Al(C)–N(C) in cubic diamond (carbon) (charge -1, spin 1/2, about Cs symmetry, nucleus: C with 4 C at 1.53 to 1.54 Å, 3.73 Å from the atom with the most spin, mean of 2 alike) was studied in PBEsol on HSE06 geometries, where its isotropic ¹³C hyperfine coupling a equals 16.3 MHz, its axial ¹³C hyperfine coupling b (A∥ = a + 2b) equals 1.09 MHz and its net spin on the atom (in its Voronoi cell) equals 0.011 electrons. Within hybrid DFT (HSE06), Ti(Si)–C(i) in 4H-silicon carbide (4H polytype, charge +1, spin 1/2, on the quasi-cubic site of Si, about Cs symmetry, nucleus: C with 1 C at 1.29 Å, 1 Si at 1.78 Å and 1 Ti at 2.07 Å, part of the defect, 1.29 Å from the atom with the most spin) (remark: this charge is never the stable one) is found to have an isotropic ¹³C hyperfine coupling a of -13.5 MHz, an axial ¹³C hyperfine coupling b (A∥ = a + 2b) of 16.0 MHz, a net spin on the atom (in its Voronoi cell) of 0.134 electrons and a net p spin on the atom (in its PAW sphere) of 0.063 electrons.